| Formula | Symmetry | Case | Method | Result |
|---|---|---|---|---|
| RaCrS2 | P4/nmm, No. 129 | (001) surface plane, film thickness 9.1 Å | optPBE-vdW | density of states within about 0.2 eV of the Fermi energy 0.159 states/eV per atom; spin polarization P close to the Fermi level 85.48 %; maximum local spin moment 3.452 Bohr magnetons |
| Al2S2Te | C2/m | - | rev-vdW-DF2 | me* 0.52 m₀ |
| IrCo8 | I4/mmm | - | DFT-r2SCAN | magnetic moment 1.8 μB/atom |
| TiSi2C3 | Imm2, No. 44 | - | PET-OMat-S+D3(BJ) (machine-learned potential) | B0 195 GPa |